Computed values

optB88-vdW//rev-vdW-DF2 gives the reaction Al(N(CH3)2)3I* → Al(N(CH3)2)2I* + N(CH3)2* on Al/Cu-terminated θ-CuAl2(101) (remark: this method puts whole depositions too far uphill) a reaction energy E_rxn, non-interacting separate adsorbates of -0.61 eV.

ωB97X-D3(BJ) predicts that gaseous Hf(NMe2)3(OSiH3)⁺ (doublet, cation of: tris(dimethylamido)(siloxo)hafnium) has a ∠(N–Hf–O)_max of 117 deg.

r2SCAN meta-GGA predicts that an O atom (bonded to 2 Ga and 1 Zn; 2.92 Å from the defect) at an O vacancy (charge +2; the missing O was bonded to 3 Zn; nearest metals Zn at 2.1 Å, Zn at 2.7 Å, Zn at 2.7 Å, Ga at 3.2 Å and Zn at 3.3 Å) in amorphous Ga-Zn oxide (Ga:Zn = 1:2) (remark: not checked against measurements; a learned potential made the glass; includes a lasting rearrangement of the glass; without the cell's charged background, about 0.2 eV higher per unit of positive charge; with the core hole its sign may differ) has an initial-state chemical shift of the O 1s binding energy from its mean in the defect-free film of 0.05 eV and a defect-induced initial-state shift in the O 1s binding energy of the same atom of -0.02 eV.

LAK on r2SCAN geometries predicts that a Zn atom (bonded to 4 O; 3.55 Å from the defect) at an O vacancy with one H 3.6 Å away (charge -1; as H on metal; the missing O was bonded to 1 In, 2 Ga and 1 Zn; the metals nearest to the vacant site are Ga at 1.3 Å, In at 1.7 Å, Zn at 2.7 Å, Ga at 3.1 Å and Zn at 3.3 Å) in amorphous multicomponent oxide with In, Ga and Zn cations in a mole ratio of 2:1:3 (remark: such values missed their lab check; a learned potential made the glass; metals trap two of the electrons, and in HSE06 such forms are almost never as stable as charge +1; the sign means little, as η is near 1) has a zinc-67 quadrupolar coupling C_Q of 12.6 MHz.

LAK with a full core hole on r2SCAN geometries gives an O atom (of a hydroxyl; neighbours In at 2.22 Å (which has 6 O), In at 2.25 Å (6 O), In at 2.27 Å (6 O); H at 0.985 Å; 0.98 Å from the defect) at interstitial H (charge +1; as a hydroxyl; nearest metals In at 2.4 Å, In at 2.7 Å, In at 2.8 Å, In at 2.9 Å and In at 3.7 Å) in glassy In₂O₃ (remark: such values missed their lab check; a learned potential made the glass) a ΔE_onset (O K-edge XAS, relative to the same atom without the defect) of 2.26 eV and a shift in the center of gravity of the O K-edge absorption relative to the same atom without the defect of 0.93 eV.

r2SCAN molecular dynamics gives a lattice Mo atom given an initial recoil energy in MoS₂ (2H stacking, CN = 6 (S), 150-atom cell, 0 K, cell parameters from r2SCAN+rVV10, launched in the [-0.32 1 -0.68 -0.47] direction, 16° off the nearest bond, miss distance 0.7 Å from the S atom 2.3 Å in front) (remark: not checked against measurements) a displacement threshold Td for residual damage of any type of 21.6 eV and a minimum recoil energy to create a vacancy–interstitial pair of either the recoiling atom or another atom of 21.6 eV.

rev-vdW-DF2 gives Sn_6 cluster supported on a MoTe₂ monolayer (unreacted with the surface) (remark: the same calculation in r2SCAN+rVV10 missed its lab check; the flat form isn't level) a heaped or upright form energy, taken relative to the flat-lying form of -1.15 eV.

rev-vdW-DF2 on r2SCAN+rVV10 geometries gives the reaction Si-C + CH3OH → Si-OCH3 + H-C of one molecule with one Si-C bond in Si₃₂C₁₆O₄₈H₃₂ model of organosilicate glass (SiCOH) in which one bridge in four is CH₂ (site selected as typical, Si–C distance 1.86 Å, first shell of 2 O and 2 C for the attacked Si, 2 H and 2 Si for the leaving C, Si–C–neighbor angles 108°, 110°, 118°) (remark: barely checked against measurements; the glass is a bond-switching model; probably about 0.2 eV too low, to judge by coupled cluster on molecules) a transition state energy ETS (referenced to the free gas and pristine glass) of 1.73 eV and a ΔE‡ relative to the molecule's lowest minimum beside the bond of 2.35 eV.

LAK on r2SCAN geometries gives an O atom (bonded to 1 In, 1 Ga and 1 Zn at 1.84 to 2.07 Å) in amorphous multicomponent oxide with In, Ga and Zn cations in a mole ratio of 1:4:1 (defect-free quenched configuration #6) (remark: such values missed their lab check; a learned potential made the glass; the sign means little, as η is near 1) a nuclear quadrupole coupling constant C_Q of ¹⁷O of 5.22 MHz.

HSE06 ΔSCF on r2SCAN geometries predicts that a defect pair of O-site F and Ge-site Al (FO–AlGe) in alpha-quartz GeO₂ in P3₁21 (charge 0, atom: Al with 3 O at 1.70 to 1.72 Å and 1 F at 1.87 Å, part of the defect) (remark: such values missed their lab check, which had only other elements) has an Al 2p XPS chemical shift vs. Al on the Ge site (q = -1) of 1.70 eV.

r2SCAN+rVV10 gives a neutral Ge atom on Al's site in bare AlAs(110) (1.36 nm² simulation cell) an average Ge–host bond length in the topmost atomic layer of 2.46 Å, a mean Ge–host bond distance with Ge in the 2nd atomic layer of 2.46 Å, a mean Ge–host bond length with Ge two atomic layers below the topmost layer of 2.47 Å, a mean length of the Ge atom's bonds to the host in the fourth atomic layer of 2.46 Å and an average bond length between a Ge atom in the sixth atomic layer and its host neighbors of 2.53 Å.

r2SCAN meta-GGA predicts that Ir diffusion via vacancies in hexagonal Ru in P6₃/mmc (replacing ruthenium, with a ruthenium-site vacancy as its partner) has a QB(Ir, TS) from Bader charge analysis of -0.30 e, a transition-state iridium magnetic moment of 0 μB, a relaxation volume ΔV_rel at the transition state of -0.5 Å3 and a minimum Ir-Ru distance at the transition state of 2.41 Å.

r2SCAN meta-GGA gives B substituting for Si at the coincidence interface of Si-terminated CoSi2(111) with N-terminated wurtzite AlN(000-1) (one solute atom per 1.10 nm², matched at 9:13 surface cells, rotated by 13.9°, AlN strained by 0.7% and 0.7%) (remark: not checked against measurements; an idealized interface, with no sites tried inside the AlN; the conductor would break within itself first; includes a transfer of charge that parted faces wouldn't have) an E_seg^surf for solute left on AlN after separation (reference: substitutional site in bulk CoSi₂, negative if bound) of -4.28 eV.

DFT (PBEsol) predicts that the band of the O-H stretch of OH bonded to Si (2 modes per cell) at the reacting site after the step O-H* + O-MoOCl3* → (O)2MoOCl2* + HCl (earlier: MoOCl4 binds at O-H and loses Cl as HCl) on a-SiO₂ terminated by OH at an areal density of 4.1 nm⁻² (slab model with a cell area of 1.5 nm²) (remark: such values missed their lab check in r2SCAN+rVV10; one small patch, and a learned potential made the glass; another conformer than in r2SCAN+rVV10; the product may have lower forms) has an intensity-weighted average harmonic wavenumber of 3745 1/cm.

HISS predicts that near-interface O vacancy in HfO₂/Si(001) (2.7 Å into the amorphous HfO2 from interface 1, the upper (001) face of Si against HfO2, total charge +2, reaction: H in the O vacancy + H on a nearby anion → the vacancy + H2) (remark: one path at one site in one model; not checked against measurements) has a forward activation energy of 1.08 eV.

RPA@PBEsol//r2SCAN+rVV10 gives the reaction O(surface) + H2S(g) → S(surface) + H2O(g) on initially bare α-Al2O3(1-102), after replacing 8.2 O per nm² by S (1.22 nm² cell) (remark: not checked against measurements; a rebuilt layer, which a real surface needn't reach) a ΔEr averaged over coverage from 0 to this value of 0.80 eV.

r2SCAN+rVV10//rev-vdW-DF2 gives adsorbed SiCl₂F₂ on Co/Si-terminated CoSi₂(110) (remark: the same calculation in rev-vdW-DF2 missed its lab check on binding energies) a Gibbs free energy change on adsorption (harmonic) at 200 °C and 10 Pa of 0.78 eV, a Gibbs free energy change on adsorption (harmonic) at 300 °C and 10 Pa of 1.01 eV and a Gibbs free energy change on adsorption (harmonic) at 400 °C and 10 Pa of 1.24 eV.

r2SCAN meta-GGA predicts that interstitial La at the perfect 60° dislocation in Si in Fd-3m (Burgers vector 1/2⟨110⟩, line along ⟨110⟩, glide plane (111), core structure: glide set, with a 5/7 ring and its core atoms paired along the line, one defect per 15.4 Å of line) has a La nearest-neighbour distance at the dislocation core (q = +1) of 2.78 Å, a net atomic charge of La at the dislocation core from Löwdin population analysis, charge state +1 of 0.33 e, a distance from the dislocation core center to the most stable site, q = +1 of 1.2 Å and an excess Voronoi volume, in the undecorated dislocation core, of the lowest-energy site for defect charge +1 of 8.9 %.

PBE0-D3(BJ) on r2SCAN+rVV10 geometries predicts that one Ne atom in amorphous LaAlO3 (remark: not checked against measurements; a learned potential made the glass; in some cells a structure isn't fully relaxed, or a lower site may be missing) has a binding energy at the deepest site in the host (free gas as zero, negative if bound, median across 5 cells) of 0.44 eV.

optB88-vdW on rev-vdW-DF2 geometries predicts that an ordered monolayer of the phosphonic acid C8H19O3P (R-PO(OH)2 → RPO3H* + ½ H2, R = octyl) on bare Pd(111) (4.36 molecules per nm², 2 per cell) (remark: not checked against measurements; r2SCAN+rVV10's magnetism here may be an artefact) has a monolayer formation energy per molecule from the uncoated substrate and the vapor (negative values favorable) of -1.93 eV.

ωB97M-V//r2SCAN+rVV10 gives the reaction Ga(Me2amd)2* + F* + H(Me2amd)(g) → Ga(Me2amd)3* + HF(g) (Me2amd = N,N'-dimethylacetamidinate) at a top Ga atom (originally bonded to 6 F) on GaF3(01-12) at its sixfold site (2.01 nm² cell) (remark: not checked against measurements; a state may be metastable) a reaction energy of the ligand's uptake of 0.96 eV.

harmonic transition-state theory on rev-vdW-DF2 gives Co(CO)₄* → Co(CO)₃* + CO* over CoAl(110) terminated by Al and Co, C₂H₅ precoverage 3.3 nm⁻² (periodic surface cell of 0.91 square nanometres) (remark: this method missed its lab check on clean surfaces' barriers; it may split as it lands; the barrier may be too high, as the path starts above the reactants' lowest state; may be too fast, as any rise to the separated fragments isn't counted) a decadic logarithm of the forward rate coefficient in s⁻¹ at 200 °C of 2.8, a decadic logarithm of the forward rate coefficient in s⁻¹ at 300 °C of 4.5 and a decadic logarithm of the forward rate coefficient in s⁻¹ at 400 °C of 5.6.

r2SCAN-D4/SMD//B3LYP-D4 predicts that the Si-Si bond-breaking attack of OH⁻(aq) on the Si(SiH₃)(OH)₂-SiH₃ cluster model of silicon (associative path, 1 extra explicit water, 1 M etchant) (remark: this method missed its lab check; with so few waters the separated reactants lie too high, so the etchant seems too reactive) has a relative Gibbs energy of the pre-reactive complex (25 °C, separated reactants as zero) of -37.4 kJ/mol, a Gibbs activation energy ΔG‡ of TS1 measured from the separate reactants (2 H transfers with formation of the Si-O bond, 25 °C) of 6.2 kJ/mol, a free-energy difference at 25 °C (first intermediate, an adduct, minus separated reactants) of -22.9 kJ/mol, a Gibbs free energy ΔG at 25 °C of the second transition state, in which the Si–Si bond breaks, referenced to infinitely separated reactants of -13.2 kJ/mol, a free energy of intermediate 2, with the bond cleaved and a new group on the centre, relative to the isolated reactants at 25 °C of -50.6 kJ/mol and a ΔG(TS3, H transfer) vs. separated reactants at 25 °C of -50.2 kJ/mol.

RPBE predicts that a lone Sb ad-atom on Nb(110) (remark: the same calculation in r2SCAN+rVV10 missed its lab check on barriers) has a hopping diffusion barrier E_hop along the lowest-barrier direction of 0.360 eV.